Calculated properties

F at the Σ3 (111)[1-10] symmetric tilt grain boundary in fcc Ir, one solute atom per 0.77 nm²
functional: r2SCAN
remark: this method missed its lab check
E$_{seg}$ at the most favorable segregation site, relative to a substitutional site in bulk Ir (negative if bound): -0.30 eV